First-principles data

MnFePdNi5 (P4/mmm, No. 123), (001) biaxial strain, ε = -2.25%
functional: DFT-PBEsol
DOS near EF (about ±0.2 eV): 0.787 states/eV per atom
spin polarisation of the electronic states near the Fermi level: -33.68 %
highest spin magnetic moment among all atomic sites: 3.178 μB
E_strained − E_unstrained: 10.04 meV/atom
average in-plane normal stress (+ tensile, − compressive): -6.635 GPa

MnFeCo4Ni2 (P3m1), +2% biaxial strain in the (0001) plane, other dimensions held
functional: DFT-PBEsol
DOS near EF (about ±0.2 eV): 1.143 states/eV per atom
spin polarisation of the electronic states near the Fermi level: -32.91 %
highest spin magnetic moment among all atomic sites: 2.434 μB
E_strained − E_unstrained: 14.05 meV/atom
average in-plane normal stress (+ tensile, − compressive): 10.13 GPa

B2 RhAl
functional: WC
DOS near EF (about ±0.2 eV): 0.289 states/eV per atom
avg. Fermi velocity vF: 5.459 10⁵ m/s

RhTe (F-43m)
functional: WC+SOC
DOS near EF (about ±0.2 eV): 0.884 states/eV per atom
avg. Fermi velocity vF: 6.483 10⁵ m/s

Ta3Nb3Pb2 (R32)
functional: DFT-PBEsol
DOS near EF (about ±0.2 eV): 1.141 states/eV per atom

YHf2Zr (Pmm2), +2.4% uniaxial strain along [001]
functional: revPBE
DOS near EF (about ±0.2 eV): 0.905 states/eV per atom
avg. Fermi velocity vF: 2.692 10⁵ m/s
E_strained − E_unstrained: 4.692 meV/atom
uniaxial stress (tension positive): 2.456 GPa

Ta2Nb4CN2 (C2, No. 5), ε_[001] = -0.5%, uniaxial
functional: DFT-r2SCAN
DOS near EF (about ±0.2 eV): 0.304 states/eV per atom
E_strained − E_unstrained: 0.383 meV/atom
uniaxial stress (tension positive): -1.808 GPa

Sn4SiGe5 (Imm2, No. 44), (001) biaxial strain, ε = -1.5%
functional: DFT (LDA)
DOS near EF (about ±0.2 eV): 0.055 states/eV per atom
E_strained − E_unstrained: 3.996 meV/atom
average in-plane normal stress (+ tensile, − compressive): -1.677 GPa